First-principles data

Q: What does PBE0-1/3 give for antifluorite Rb2O?
A: The calculated bandgap energy is 4.06 eV.

Q: What does LDA give for Al1 N1 Si1 Zr1 (P6_3mc) (on the lattice of AlTiSiN)?
A: The calculated bandgap energy is 0.00 eV.